cubic TaV4Mo (F-43m, cubic), neutral vanadium on the Ta site, 24-atom supercell by GGA-PBEsol -> average outward relaxation of the first-neighbor shell around the defect -0.018 Å, maximum host-atom displacement 0.025 Å
trigonal InGa2AlAs4 (P3m1, trigonal), neutral As-site vacancy (next to 3 Ga and 1 In), 32-atom supercell by GGA-PBEsol -> average outward relaxation of the first-neighbor shell around the defect -0.273 Å, maximum host-atom displacement 1.099 Å
trigonal Cd2HgS3 (P3m1, trigonal), neutral S-site vacancy (next to 4 Cd), biaxially strained by -1% in the (0001) plane ({111} in cubic notation), cell of 24 atoms by GGA-PBE -> average outward relaxation of the first-neighbor shell around the defect -0.290 Å, maximum host-atom displacement 0.696 Å
tetragonal Li2Be2GeS (P4mm, tetragonal), neutral Ge-site vacancy, 24-atom supercell by GGA-PBE -> average outward relaxation of the first-neighbor shell around the defect -0.178 Å, maximum host-atom displacement 0.187 Å